Simulation summary

Within PBE, a thin (0001)-oriented layer of Rh₃Si₂ (roughly 10 angstroms thick) is found to have a WF of 4.56 eV.
Within PET-MAD-S 1.6 (machine-learned potential), a neutral Se vacancy in Sn2S2SeTe (P3m1) (24-atom cell, from the pure elements) (remark: doubtful: it includes the strain energy of another functional's geometry) is found to have a ΔEf of 1.66 eV.
P_Cl in hexagonal ZrCl₃ (P6₃/mcm) (1 in every 18 substituted) was studied in r²SCAN (remark: doubtful), where its near-Fermi-level density of states (DOS, window half-width ≈ 0.4 eV) equals 0.072 states/eV per atom.
V_N⁰ in trigonal Li₂MnN₂ (P-3m1) (supercell size: 45 atoms) was studied in r²SCAN, where its average nearest-neighbor outward relaxation at the defect site equals 0.046 Å and its largest displacement of a host atom equals 0.062 Å.
Within PET-OMat-S+D3(BJ) (machine-learned potential), rhombohedral SnP₂S₆ (R3) is found to have a formation energy from the elements of -0.41 eV/atom.
Within PBEsol, Zr substituting for Ti in Li2TiSiO5 (P4/nmm) (1 in 4) is found to have a lattice constant a of 6.514 Å, a cell length c of 4.363 Å, an average nearest-neighbor distance at the doped site of 1.903 Å and a relative change in mean atomic volume of 1.923 %.
A sheet of C (R-3m) (4 layers) was studied in LDA (remark: without LO-TO splitting), where its highest optical phonon frequency at Γ equals 1621 cm^-1.
Within PBE, In_Sb⁰ (site 1 of 2) in a sheet of ScInSb₂Te₆ (supercell size: 20 atoms) (remark: doubtful) is found to have an E_vac − E_CBM of 4.71 eV.
InGaSe2 (P3m1) was studied in r2SCAN+D3(BJ), where its directionally averaged hole effective mass (harmonic mean) equals 0.206 mₑ.
Si_P in rhombohedral ordered In₀.₅Al₀.₅P₀.₂₅Sb₀.₇₅ (R3m) (1 in every 4 substituted) was studied in r²SCAN, where its near-Fermi-level density of states (DOS, window half-width ≈ 0.4 eV) equals 0.141 states/eV per atom.
the (1 0 0) orthorhombic ordered Hf₀.₅Zr₀.₅O₂ surface (Cmmm) (thickness t = 10.3 Å) was studied in HSE06, where its IP equals 8.02 eV.
InGaAlBP4 (Cm) was studied in PBEsol, where its average distance from Ga to its 4 nearest neighbors equals 2.321 Å and its average distance from In to its 4 nearest neighbors equals 2.470 Å.
trigonal BaGaSn₄ (P3m1) was studied in rVV10 (remark: doubtful: it includes the strain energy of another functional's geometry), where its BaSn₅–BaGa₅ mixing energy (P6/mmm endmembers as reference) equals 21.62 meV/atom.
tetragonal SnSi₂ (I4/mmm) was studied in LDA, where its near-Fermi-level density of states (DOS, window half-width ≈ 0.4 eV) equals 0.431 states/eV per atom.
Measurements on bulk AlN (wurtzite, P63mc) find a band gap of 6.0 eV (300 K). the (10-10) AlN surface (thickness t = 16.2 Å) was studied in PBEsol, where its computed Eg^dir equals 2.873 eV.
Within PBEsol, TiGeO4 (I41/a) is found to have a lattice constant a of 4.699 Å and a cell length c of 10.21 Å.
orthorhombic ordered ZnS₀.₆Se₀.₂Te₀.₂ (Imm2) was studied in PBEsol, where its formation energy from the elements equals -0.67 eV/atom.
Within MS2, As_Te (site 1 of 2) in orthorhombic MoSeTe (Pmn2₁) (12.5% As doping) is found to have a near-Fermi-level density of states (DOS, window half-width ≈ 0.4 eV) of 0.314 states/eV per atom.
The (010) surface of TiMo (Cmmm) (9.3 Å film) was studied in PBE, where its avg. NN distance rNN equals 2.677 Å, its vertical distance between the film's topmost and bottommost nuclei equals 6.973 Å and its minimum distance between any two atoms equals 2.675 Å.
Within PBEsol, Hg_Cu in chalcopyrite CuGaS₂ (I-42d) (1 in every 8 substituted) (remark: doubtful) is found to have a substitution energy of 2.01 eV.
A sheet of InGaSeTe (R3m) (1 layer) was studied in revPBE+D3(BJ) (remark: doubtful: it includes the strain energy of another functional's geometry), where its formation energy from the elements equals -0.24 eV/atom.
Within HSE06, V_O⁰ in a sheet of IrO₂ (supercell size: 36 atoms) is found to have a computed HOMO-LUMO gap of 0.000 eV.
V_Ti⁰ in tetragonal ordered Hf₀.₂₅Zr₀.₅Ti₀.₂₅O₂ (I-4) (supercell size: 48 atoms) was studied in r2SCANh, where its computed max. energy gap near EF equals 2.022 eV, its computed HOMO-LUMO gap equals 1.801 eV, its total magnetic moment per cell equals 4 Bohr magnetons and its largest atomic spin magnetic moment equals 0.789 Bohr magnetons.
Within r²SCAN, As_Ge (next to 1 Ge and 3 Sn) in trigonal ordered Sn₀.₂₅Si₀.₂₅Ge₀.₅ (P3m1) (doped with 25% arsenic and biaxially strained by +2% in the (0001) plane) is found to have a near-Fermi-level density of states (DOS, window half-width ≈ 0.4 eV) of 0.349 states/eV per atom.